Computed values

When AgSnBi [P-43m] is calculated with r2SCAN, the crystallographic density D_x is 8.806 g/cm³, the mean nearest-neighbour distance is 2.944 angstrom and the unit cell dimension a is 6.900 angstrom.

When VPd6In [P4/mmm] (pressurized to 10 GPa) is calculated with PBEsol, the average volume per atom is 14 A^3/atom.

When InAl2P2As [P3m1] (same cell size and shape as GaAl2P2As) is calculated with B3PW91, the computed minimum direct energy gap is 2.090 eV.

We ran PBEsol on TiRh2Al5 [Cm] (uniaxially strained by +0.8% along [001]) and found that its D(E) averaged from about 0.2 eV below to about 0.2 eV above E_F is 0.527 states/eV per atom, its ΔE vs. the undeformed cell is 0.485 meV atom⁻¹ and its stress along the uniaxial loading direction (positive for tension) is 1.257 GPa.

We ran SevenNet-0 (machine-learned potential) on Al2SSe2 [I4_1md] and found that its average volume per atom is 28 A^3/atom.

We ran r2SCAN on CoN [Fm-3m] and found that its average volume per atom is 8 A^3/atom.

We ran HSE06 on MgHfTiO5 [Cmc2_1] (biaxially strained by +2.4% in the (001) plane) and found that its computed minimum direct energy gap is 4.863 eV.

We ran PET-OMat-S (machine-learned potential) on Ti3Pt2NiSi3 [P3m1] (uniaxially strained by -1% along [11-20]) and found that its average volume per atom is 16 A^3/atom.